Computed values

- monoclinic MgCd3S2Se2 in No. 6: r²SCAN average electronic part of the relative permittivity 5.357, mean long-wavelength refractive index 2.315
- monoclinic YIn2GaN4 in No. 6: GGA-PBEsol (remark: doubtful) average electronic part of the relative permittivity 7.597, mean long-wavelength refractive index 2.756
- TlHF2 in R-3m, +1% uniaxial strain along [0001]: DFT-LDA average electronic part of the relative permittivity 2.443, mean long-wavelength refractive index 1.563, double refraction (n_e − n_o) -0.035
- orthorhombic Y2ScInN4 in No. 25: AK13 average electronic part of the relative permittivity 8.275, mean long-wavelength refractive index 2.877
- cubic CaO in No. 216: r2SCAN+D4 average electronic part of the relative permittivity 3.089, mean long-wavelength refractive index 1.758, double refraction (n_e − n_o) 0.000; vs measured: CaO (cubic, Fm-3m): refractive index = 1.837 (293 K); CaO (rocksalt, Fm-3m): electronic permittivity = 3.33
- monoclinic Be2HgZnSe4 in No. 8, +1.8% shear strain between [100] and [010]: GGA-PBEsol (remark: doubtful) average electronic part of the relative permittivity 7.860, mean long-wavelength refractive index 2.804
- KNa2H3F6 in C2/m: GGA-PBEsol average electronic part of the relative permittivity 1.742, mean long-wavelength refractive index 1.320
- tetragonal RbNaCdTe2 in No. 119: GGA-PBEsol (remark: doubtful) average electronic part of the relative permittivity 6.408, mean long-wavelength refractive index 2.531